## chlorine interstitial defect in a-Ga-Zn-O, Ga/Zn = 1/5, site-averaged, Fermi level at the conduction band minimum (n-type limit), ½Cl2 reference
DD-PBE0 results
remark: a learned potential made the glass; not checked against measurements
formation energy (charge -1): -1.88 eV

## WCl on Si-terminated tetragonal WSi2(112)
r2SCAN+rVV10//rev-vdW-DF2 results
remark: the same calculation in rev-vdW-DF2 missed its lab check
formation energy (against W(s), HCl(g) and H2(g)): -1.15 eV

## HCO adsorbed on Si-terminated CoSi2(111)
RPBE//rev-vdW-DF2 results
remark: the same calculation in rev-vdW-DF2 missed its lab check
formation energy (against CH4(g), H2O(g) and H2(g)): 2.00 eV

## interstitial O in amorphous In-Zn oxide (In:Zn = 1:1), at a site where it rests at charge 0 as a peroxide ion, with O bonded to Zn at 1.98 Å, Zn at 2.10 Å, In at 2.62 Å, and O bonded to Zn at 2.03 Å, In at 2.11 Å, Fermi level at the conduction band minimum, against ½O2
HISS results
remark: a learned potential made the glass; not checked against measurements, and a related check on crystals missed; a single hole may be bound too weakly; one site in one model
formation energy (charge -1): 0.60 eV

## Al(Me-amd) adsorbed on Al-terminated θ-CuAl2(001) precovered with 10.9 Al per nm², 1.46 nm² cell, Me-amd: N,N'-dimethylacetamidinate
optB88-vdW//rev-vdW-DF2 results
remark: the same calculation in rev-vdW-DF2 missed its lab check on clean surfaces; the surface itself rearranges
formation energy (against Al(s), CH4(g), NH3(g) and H2(g)): 2.30 eV
change in adsorption energy from the clean surface (positive if weaker): -0.13 eV

## CHCHCHCC on Si-terminated hexagonal MoSi2(10-11)
RPBE//rev-vdW-DF2 results
remark: the same calculation in rev-vdW-DF2 missed its lab check
formation energy (against CH4(g) and H2(g)): 7.25 eV

## CHC adsorbed on Si-terminated Mo3Si(110)
r2SCAN+rVV10//rev-vdW-DF2 results
remark: the same calculation in rev-vdW-DF2 missed its lab check
formation energy (against CH4(g) and H2(g)): 3.18 eV

## Co(cyclo[CCHCHCHCH])Cp adsorbed on Al/Co-terminated CoAl(110)
RPBE//rev-vdW-DF2 results
remark: the same calculation in rev-vdW-DF2 missed its lab check; may include the slab's own magnetism
formation energy (against Co(s), CH4(g) and H2(g)): 12.82 eV

## CH3CH2CH2CH2 on Al-terminated Al3Ti(110)
RPBE//rev-vdW-DF2 results
remark: the same calculation in rev-vdW-DF2 missed its lab check
formation energy (against CH4(g) and H2(g)): 3.37 eV

## cyclo-C(CH2CH2)CH(O)CHCHCHCH_ads at the Ru(10-11) surface
rev-vdW-DF2 results
remark: this method missed its lab check
formation energy (against CH4(g), H2O(g) and H2(g)): 5.55 eV

## O-site F dopant in amorphous InGaZnO (In/Ga/Zn = 1/3/2), O position with first-shell Ga at 1.82, 1.88 Å and Zn at 1.94 Å in the undefected host, EF at the CB minimum, (1/2)F2 and (1/2)O2 as energy references
DD-PBE0 results
remark: a learned potential made the glass; not checked against measurements; one site in one model; the ion has left its site, so it's more like an interstitial near a neutral vacancy
formation energy (charge -1): -0.16 eV

## one added water molecule (whole or as two hydroxyls) in amorphous InGaZnO4 of low density (5.53 g/cm³), at a site beside a void where it rests at charge 0 as two hydroxyls, with O bonded to In at 2.14 Å, In at 2.21 Å, In at 2.26 Å, and O bonded to In at 2.14 Å, In at 2.20 Å, Fermi level at the conduction band minimum, against water vapour
HSE06 (relaxed in HSE06) results
remark: a learned potential made the glass; not checked against measurements, and a related check on crystals missed; without dispersion; one site in one model
formation energy (charge 0): -1.29 eV

## Ni(cyclo[CCHCHCHCH])(CH2CHCH2)* on the Ni(111) surface
rev-vdW-DF2 results
remark: this method missed its lab check
formation energy (against Ni(s), CH4(g) and H2(g)): 7.54 eV

## fluorine interstitial defect in a-In-Ga-O, In/Ga = 3/1, site of a three-coordinate fluoride anion at charge -1, F bound to two Ga atoms at 2.02 and 2.33 Å and one In at 2.22 Å, Fermi energy at the conduction band edge, with respect to ½F2
DD-PBE0 results
remark: a learned potential made the glass; not checked against measurements; one site in one model
formation energy (charge -1): -2.51 eV

## CH3N(CH)CH2/Mo(110)
optB88-vdW//rev-vdW-DF2 results
remark: the same calculation in rev-vdW-DF2 missed its lab check
formation energy (against CH4(g), NH3(g) and H2(g)): 2.00 eV

## OH(ads) on F-precovered Ir(111) with an F areal density of 11.6 × 10^14 cm⁻², slab area 1.03 × 10⁻¹⁴ cm² per cell
r2SCAN+rVV10//rev-vdW-DF2 results
remark: the same calculation in rev-vdW-DF2 missed its lab check on clean surfaces
formation energy (against H2O(g) and H2(g)): -0.36 eV
change in adsorption energy from the clean surface (positive if weaker): -0.46 eV